DFT results

According to PET-OMat-S (machine-learned potential), the Sr-Ca-Zn-Ga compound SrCa3Zn6Ga2 in R3m, rhombohedral has a B0 of 31 GPa.
According to r2SCAN, ScSbTi4O11 in Cm, monoclinic (remark: doubtful: a label or description may not fit the structure that was computed) has a length of lattice vector a of 14.90 Å.
Experiment gives BeSe (zincblende, F-43m) at ambient pressure a smallest direct gap of 5.5 eV (direct gap at zone centre). At the PBEsol level, zinc-blende beryllium selenide in F-43m, cubic (at 20 GPa) shows a computed direct band gap of 4.895 eV.
At the r2SCAN level, SrMg3S4 in P4/mmm shows an average volume per atom of 20.5 A^3/atom.
According to r2SCAN, the Sr-Mg-Pd-Zn compound SrMgPd2Zn in I-4m2, tetragonal has an average volume per atom of 20.8 A^3/atom.
At the PBEsol0 level, cesium sodium iodide (CsNa2I3) in P-3m1, trigonal shows an elastic modulus C33 of 25.43 GPa, an elastic modulus C44 of 10.80 GPa, a Poisson's ratio νH in the Hill approximation of 0.286, a polycrystalline longitudinal elastic wave velocity vl of 2.461 km/s, a vt (polycrystal) of 1.347 km/s and a ΘD (elastic) of 131.6 K.
According to r2SCAN, MgSc2SiO6 in R-3, rhombohedral has a computed E_gap of 5.17 eV.
At the PBEsol level, the Sc-Al-Ga compound Sc4Al3Ga in Cm, monoclinic (remark: doubtful: the cell and its end members may not have kept one structure) shows an enthalpy of mixing ΔH_mix from the Cmcm end members ScGa and ScAl of 6.715 meV per atom.
According to MACE-MPA-0 (machine-learned potential), strontium iridium zinc carbide (Sr2IrZnC) in P4/mmm, tetragonal has a B0 of 55 GPa.
According to r²SCAN+D3(BJ), Sb4SeTe5 in C2/m, monoclinic has an average volume per atom of 31.9 A^3/atom.
According to PBEsol, calcium tin sulfide (Ca3SnS4) in P4/mmm, tetragonal (remark: doubtful: the gap is so narrow that the bands may be inverted) has an electron effective mass m* of 0.09 m₀.
At the PBEsol level, VMg3Se4 in P-43m shows a lowest optical phonon frequency at Γ (imaginary shown as negative) of 62.81 1/cm.